| Formula | Symmetry | System | Theory | net moment change per monovacancy (ΔM<sub>vac</sub>) [μ_B] |
|---|---|---|---|---|
| CuAl2Sn2As5 | C2 | neutral Cu vacancy | DFT (r2SCAN) | 0.00 |
| Mo<sub>2</sub>NiPt<sub>3</sub> | Pmmn | neutral vacancy on the nickel sublattice (VNi) | DFT (r2SCAN) | 0.00 |
| Ag<sub>2</sub>GaBO<sub>4</sub> | I-4 | neutral vacancy on the oxygen sublattice (VO) | DFT (r2SCAN) | 0.00 |
| Sc<sub>5</sub>Zr<sub>5</sub>N<sub>4</sub> | P-3m1 | neutral vacancy on the nitrogen sublattice (VN) | DFT (r2SCAN) | 0.00 |
| HfZrC | R3m | neutral C vacancy | DFT (r2SCAN) | 0.00 |
| Sc<sub>2</sub>CuAu | Fm-3m | neutral vacancy on the gold sublattice (VAu) | DFT (r2SCAN) | 0.00 |
| AgAl<sub>31</sub>O<sub>48</sub> | R3 | neutral vacancy on the oxygen sublattice (VO) | DFT (r2SCAN) | -2 |
| CaSnTe<sub>2</sub> | R-3m | neutral vacancy on the tin sublattice (VSn) | r2SCAN+rVV10 | 0.00 |
| Mn4Ni5Al3 | P3m1 | neutral Mn vacancy | DFT (r2SCAN) | 3.59 |
| Li<sub>2</sub>HfN<sub>2</sub> | P-3m1 | neutral vacancy on the nitrogen sublattice (VN) | r2SCAN+D4 | 0.00 |
| ordered Ga<sub>0.5</sub>Al<sub>1.5</sub>O<sub>3</sub> | Ia-3 | neutral vacancy on the oxygen sublattice (VO) | DFT (r2SCAN) | 0.00 |
| Ni14Cu10Ag3 | P-3m1 | neutral Cu vacancy | DFT (r2SCAN) | 0.62 |
| CoRu | Pmma | neutral vacancy on the cobalt sublattice (VCo) | DFT (r2SCAN) | 2.06 |
| thortveitite-type In<sub>2</sub>Si<sub>2</sub>O<sub>7</sub> | - | neutral vacancy on the oxygen sublattice (VO) | DFT (r2SCAN) | 0.00 |
| AuInO2 | C2/m | neutral In vacancy | DFT (r2SCAN) | 2.66 |
| ScPdSn | F-43m | neutral Sn vacancy | DFT (LDA) | 0.00 |